Computed values

We ran HSE06 ΔSCF on r²SCAN+rVV10 geometries on an Al atom (in C2H6AlO; bonded to O and C, and to 2 O of the surface) of the adsorbed product of the step O-AlEt2* + H2O → O-AlEt(OH)* + C2H6 (earlier: AlEt3 monomer binds at O-H and loses Et as C2H6) on hydroxyl-terminated α-Al2O3(0001) at a bridging OH coverage of 15.3 nm⁻² (adsorbate coverage of 0.73 per nm²) (remark: its lab check passed, but had no case like this; its calibration, in a metal, may not carry over; the product may have lower forms) and found that its core-level Al 2p3/2 binding energy (from the vacuum level of the adsorbate-free surface, calibrated to one measured line) is 77.46 eV.